Computed values

tetragonal HfSnO$_{4}$ in I4$_{1}$/amd; r2SCAN; formation energy: -2.64 eV per atom